| crystal | theory | remark | result |
|---|---|---|---|
| a single Ir adatom at a B step (with a triangular microfacet), with Al in every second site of its edge, of Ir(111) | transition-state theory on r2SCAN+rVV10 | this method missed its lab check on barriers; the adatom is metastable, as it's lower once it enters or rearranges the surface; the program warned about an electronic state; the added element's arrangement is assumed; the prefactor is assumed, and may be tenfold off | rate per path of descending the step by exchange (25 °C) 2.8e+09 s⁻¹; rate per path of descending the step by exchange (100 °C) 1.1e+10 s⁻¹; rate per path of descending the step by exchange (250 °C) 5e+10 s⁻¹ |
| a single Ta adatom at a close-packed step of Rh(100) | transition-state theory on r2SCAN+rVV10 with PBEsol's prefactor | this method missed its lab check on barriers; the program warned about an electronic state; the slab's magnetism may be an artefact; the prefactor is assumed, and may be tenfold off | rate per path of descending the step by exchange (25 °C) 8.0 s⁻¹; rate per path of descending the step by exchange (100 °C) 1600 s⁻¹; rate per path of descending the step by exchange (250 °C) 650000 s⁻¹; rate per path of descending the step by exchange (400 °C) 1.8e+07 s⁻¹ |